First-principles data

ZrTiO4 (I-4m2), Nb substituting for Ti, under -1% of biaxial strain in the (001) plane, 1 in 5 by DFT-LDA -> substitutional energy 1.36 eV
Mg3MnNi2 (Fd-3m, #227), Zn on the Mn site (Zn_{Mn}), substitution level 1/4 by PET-OMat-S (machine-learned potential) -> substitutional energy -0.40 eV
cubic Laves phase TaCo2, Zn on the Co site (Zn_{Co}), substitution level 1/16 by PET-OMat-S (machine-learned potential) -> substitutional energy 0.34 eV
TiNbW2Al12 (Fmmm, #69), Ga on the Al site (Ga_{Al}) (next to 8 Al, 1 Nb, 1 Ti and 2 W), substitution level 1/24 by SevenNet-0 (machine-learned potential) (remark: doubtful: it relaxed to a cell whose proportions differ from the given one's by over 8%) -> substitutional energy 0.03 eV
TiTaC2 (R-3m, #166), vanadium on the Ta site, substitution level 1/7 by GGA-PBEsol -> substitutional energy 0.67 eV
cubic Mg2Ge, Cu on the Mg site (Cu_{Mg}), substitution level 1/32 by WC (remark: doubtful: it includes the strain energy of another functional's geometry) -> substitutional energy 1.28 eV
Na3PaF8 (I4/mmm, #139), Ba on the Na site (Ba_{Na}) (site 1 of 2), substitution level 1/6 by r2SCAN+D3(BJ)-ATM (remark: doubtful: it includes the strain energy of another functional's geometry) -> substitutional energy -1.62 eV
HfCo2 (Fd-3m, #227), Fe on the Co site (Fe_{Co}), substitution level 1/16 by GGA-PBEsol -> substitutional energy 0.11 eV
ordered CdS0.5Te0.25Se0.25 (Pmm2, #25), Cl on the Se site (Cl_{Se}), substitution level 1/4 by PET-OMat-S (machine-learned potential) -> substitutional energy -0.27 eV
PbSi5Ge6 (P3m1, #156), Sb on the Ge site (Sb_{Ge}) (site 2 of 6), substitution level 1/18 by LAK (remark: doubtful: it includes the strain energy of another functional's geometry) -> substitutional energy 1.09 eV
ordered CdSe0.2Te0.8 (R3m, #160), Bi on the Te site (Bi_{Te}) (site 1 of 4), substitution level 1/16 by DFT-LDA (remark: doubtful: it includes the strain energy of another functional's geometry) -> substitutional energy 1.72 eV
ordered Mg0.5Zn0.5O (P3m1, #156), Cu on the Zn site (Cu_{Zn}), substitution level 1/9 by RPBE (remark: doubtful: it includes the strain energy of another functional's geometry) -> substitutional energy 2.81 eV
G-phase MnAl12, Ge on the Al site (Ge_{Al}), substitution level 1/24 by GGA-PBEsol -> substitutional energy 0.23 eV
ordered CuIn0.5Ga0.5Se2 (I-4, #82), Pb on the Cu site (Pb_{Cu}) (site 1 of 2), substitution level 1/8 by PET-OMAD-S (machine-learned potential) -> substitutional energy 1.05 eV
Ba2SrZr2SnO9 (Cmmm, #65), F on the O site (F_{O}) (site 2 of 4), substitution level 1/18 by r2SCAN+rVV10 (remark: doubtful: it includes the strain energy of another functional's geometry) -> substitutional energy 1.43 eV
Hf3N4 (I41/amd), In substituting for Hf (4-fold site), 1 in 12 by GGA-PBE (remark: doubtful: it includes the strain energy of another functional's geometry) -> substitutional energy 5.39 eV
BiVS4 (P-6m2, #187), Sn on the Bi site (Sn_{Bi}), substitution level 1/4 by PET-OMat-S (machine-learned potential) (remark: doubtful: it includes the strain energy of another functional's geometry) -> substitutional energy -0.82 eV
SnSi2O6 (C2), Al substituting for Sn, 1 in 4 by DFT-LDA (remark: doubtful: it includes the strain energy of another functional's geometry) -> substitutional energy -2.05 eV
Ga2Al4As2PSb3 (Pm), Sn substituting for Ga (next to 1 As, 1 P and 2 Sb), 1 in 4 by vdW-DF-cx (remark: doubtful: it includes the strain energy of another functional's geometry) -> substitutional energy 0.98 eV
cubic TiC, Ta on the Ti site (Ta_{Ti}), substitution level 1/16 by r²SCAN -> substitutional energy -0.04 eV
ordered Ga0.75Al0.25As (P-4m2, #115), Fe on the Ga site (Fe_{Ga}) (site 2 of 2), +1% biaxial strain in the (001) plane, 1/12 doping by r2SCAN+rVV10 (remark: doubtful: it includes the strain energy of another functional's geometry) -> substitutional energy 1.82 eV
ordered In0.5Ga0.25Al0.25Sb (R3m, #160), Zn on the Ga site (Zn_{Ga}), substitution level 1/4 by GGA-PBEsol -> substitutional energy 0.33 eV
SnSiGe2 (P3m1), Bi substituting for Sn (site 3 of 3), 1 in 9 by PET-MAD-S 1.6 (machine-learned potential) -> substitutional energy 0.83 eV
ordered In0.25Ga0.25Al0.5P (P-42m, #111), Pb on the In site (Pb_{In}), substitution level 1/4 by PET-OMat-S (machine-learned potential) -> substitutional energy 1.35 eV